DFT results

Crystal	Functional	Remark	Energy barrier for the surface reaction from the adsorbed initial state [eV]	Apparent activation energy relative to the gas-phase reactant [eV]
CH2CO(ads) → CH2C(ads) + O(ads) on the Ru(10-11) surface	rev-vdW-DF2	this method missed its lab check	0.81	-1.77